Simulation summary

* intermetallic SrMgLaIn, (110)-cut slab, about 14 Å thick: PBEsol unit-cell parameter a 5.574 Å, b 8.154 Å, mean distance to the closest neighbouring atom 3.326 Å, distance between the outermost atomic planes 11.58 Å
* ordered AlP₀.₂₅As₀.₇₅ (#38): r²SCAN unit-cell parameter a 3.979 Å, b 7.955 Å, cell length c 11.24 Å